Computed values

Co2GeF8 [P-1]
functional: r2SCAN+U shifted to the HSE06 gap
refractive index at 589 nm for light polarized at 48° to b: 1.52
589 nm refractive index along an indicatrix axis inclined at 23° to a: 1.53
RI at 589 nm (38° from the c axis): 1.54

Bi25O38 [P1]
functional: r2SCAN shifted to the HSE06 gap
refractive index at 589 nm for light polarized at 21° to b: 2.40
RI at 589 nm (45° from the c axis): 2.41
589 nm refractive index along an indicatrix axis inclined at 50° to a: 2.43